DFT results

Solute Sn atoms in W2C (ditungsten carbide) (P-31m) (chemical-potential range limited by precipitation of the pure elements or by vacancies forming spontaneously, without other compounds as competing phases) was studied in optB86b-vdW on r²SCAN geometries (remark: not checked against measurements; a lower, disordered structure isn't counted; this route is in doubt), where its W-rich equilibrium activation enthalpy of interstitial diffusion, with its most stable site as the zero of energy equals 5.40 eV and its C-rich equilibrium activation enthalpy of interstitial diffusion, with its most stable site as the zero of energy equals 5.48 eV.
Within r²SCAN, solute Be atoms in Ta (tantalum) (Im-3m) (remark: this method missed its lab check) is found to have an equilibrium activation energy for diffusion by the interstitial mechanism, relative to its most stable site of 1.76 eV.